{"formula": "cubic ruthenium monosilicide", "sg": "Pm-3m, no. 221", "case": "W interstitial (W_i)", "xc": "PBEsol on r2SCAN geometries", "remark": "not checked against measurements; it pushes an atom of Si off its site", "solution energy of W relative to bulk W [eV]": 8.30}
{"formula": "ligand-exchange pathway from Ta(CH3O)5 + AlCl3 to Ta(CH3O)4Cl + Al(CH3O)Cl2 in the gas phase", "xc": "r2SCAN-D4//ωB97X-D3(BJ)", "remark": "not checked against measurements", "H(TS) − ΣH(isolated starting reactants) at 298 K for step 1 of 2 on the singlet path [kJ mol⁻¹]": -160.6}
{"formula": "loss of one Cl atom from adsorbed MoO2Cl2 to the Mo(321) surface, leaving MoO2Cl* and Cl*, at a silicon precoverage of 5.4 atoms per nm²", "case": "supercell area of 1.11 nm²", "xc": "optB88-vdW//rev-vdW-DF2", "remark": "the same calculation in rev-vdW-DF2 missed its lab check on clean surfaces' barriers; it may split as it lands; the barrier may be too high, as the path starts above the reactants' lowest state", "barrier height from the adsorbed reactant to the transition state [eV]": 0.59}
{"formula": "cubic titanium nitride", "sg": "Fm-3m, no. 225", "case": "C interstitial (C_i), another low-energy site, C kicks out an N and takes its site, C next to 1 N, host N displaced off lattice sites, 0.44 Å from the nearest ideal N site", "xc": "RPBE on rescaled r2SCAN geometries", "remark": "not checked against measurements", "site energy relative to the r2SCAN minimum, C surrounded by 1 N with displaced host N, ZPE-uncorrected [eV]": 0.14}
{"formula": "a regular Si-Si bond with added H and OH near the interface of SiO2 on Si0.5Ge0.5(001) strained to Si", "case": "1.6 Å into the Si0.5Ge0.5 from interface 1", "xc": "HISS", "remark": "one site in one model; a lower structure may be missing; its depth differs with its charge; not checked against measurements", "binding energy (positive if bound) relative to a free H atom and a free OH radical (charge 0 before and after) [eV]": 5.48, "binding energy (positive if bound) relative to a free H atom and a free OH radical (Fermi level at the VBM of Si0.5Ge0.5) [eV]": 5.48, "binding energy (positive if bound) relative to a free H atom and a free OH radical (Fermi level at mid-gap of Si0.5Ge0.5) [eV]": 5.48, "binding energy (positive if bound) relative to a free H atom and a free OH radical (Fermi level at the CBM of Si0.5Ge0.5) [eV]": 5.48}
{"formula": "gallium nitride", "case": "Cd–S defect pair (Cd_Ga–S_N), charge 0, atom: Ga with 3 N at 1.91 to 1.92 Å and 1 S at 2.22 Å, 2.2 Å from the defect", "xc": "r2SCAN ΔSCF", "remark": "such values missed their lab check, which had only other elements", "Ga 2p binding energy shift with respect to the pristine bulk [eV]": 0.34, "Ga 2p initial-state CLS vs. defect-free bulk [eV]": 0.47, "core-hole screening component of the gallium 2p XPS chemical shift vs. the defect-free crystal [eV]": -0.13}
{"formula": "cluster of 4 Bi atoms on adsorbate-free Si(100) in the p(2×2) buckled-dimer reconstruction", "case": "lowest-energy structure found, unreacted with the surface", "xc": "rev-vdW-DF2", "remark": "the same calculation in r2SCAN+rVV10 missed its lab check", "energy gain per atom on clustering of isolated adatoms (positive if clustering is favourable) [eV]": 0.63, "detachment energy of one atom to an isolated adatom [eV]": 0.77, "average energy per atom needed to remove all atoms of the cluster from the surface to vacuum as free atoms [eV]": 3.38, "E_2 + E_2 − E_N (adsorbed clusters, N the total number of atoms) [eV]": -0.60}
{"formula": "amorphous In-Zn mixed oxide with a molar In-to-Zn ratio of 1:5", "case": "O atom (bonded to 5 Zn at 1.99 to 2.21 Å), pristine, quenched model 4", "xc": "LAK on r2SCAN geometries", "remark": "such values missed their lab check; a learned potential made the glass", "¹⁷O quadrupolar coupling constant C_Q [MHz]": 1.52}